Simulation summary

crystal  case  theory  remark  reactive adsorption energy from the gas (negative if exothermic) [eV]
NF3 on GaN(0001) terminated by a 3:1 mix of OH and H2O on the top Ga atoms  coverage 0.95 per nm², reacted: split into NOF (with O from the surface, unbound) and 2 × F (on Ga), 2 F-N bonds opened  RPBE-D3//r²SCAN+rVV10  not checked against measurements; the slab has an unscreened polarization field; the surface is metastable, as it has a lower form; other products may be lower  -3.66
ZnEt2 adsorbed on hydroxylated rutile SnO2(110), with 4.7 terminal OH and 4.7 bridging OH per nm²  coverage 0.78 per nm², reacted: split into ZnC2H5 (on O) and C2H5 (on O), 1 Zn-C bond opened  RPBE-D3//r²SCAN+rVV10  not checked against measurements; electrons probably enter the slab's conduction band, so it's sensitive to the cell and method; depends on the slab's thickness; other products may be lower  -1.38